Compound	System	Method	Remark	Hf-177 isotropic HFCC [MHz]	¹⁷⁷Hf dipolar HFC A_dip (A∥ = A_iso + 2A_dip) [MHz]
monoclinic HfO₂	fluorine on the oxygen site complexed with zirconium on the hafnium site, charge 0, spin 1/2, on the O site with 3 Hf at a mean 2.08 Å, about C1 symmetry, nucleus: Hf with 7 O at 2.06 to 2.24 Å, 3.36 Å from the atom with the most spin	r²SCAN on HSE06 geometries	hardly checked against measurements for such a metal; the isotropic part lacks core polarization	-14.2	2.13